Computed values

With optB86b-vdW on r2SCAN geometries, we obtain for dissolved K in V2N (space group P-31m) (rich limits set by the pure elements or spontaneous vacancies, ignoring other compounds) (remark: the same calculation in r2SCAN missed its lab check) an equilibrium activation energy for diffusion by the V vacancy mechanism, relative to its most stable site (V-rich limit) of 4.60 eV and an equilibrium activation energy Q for diffusion via V vacancies in the N-rich limit, measured from its lowest-energy site of 2.95 eV.